First-principles data

1. Ta2MoO6 (C2/m), (310) surface, ending in Mo over O (out of TaO), O, O, Ta (out of TaO) and O, from the bulk band edges: r2SCAN electron affinity 4.36 eV
2. LaY₇O₁₂ (C2/c), N_O, 8f (0.11, 0.13, 0.76): r2SCAN with HSE06 band edges emission width at 300 K (electron capture at charge 0) 0.61 eV
3. ZnIn₂Se₂Te₂ (I4̄), substitutionally disordered alloy: r2SCAN+rVV10 volume 30.1 Å³ per atom
4. CoPt3 (Pm-3m), (110) surface, ending in CoPt over 2 Pt: r2SCAN work function 4.79 eV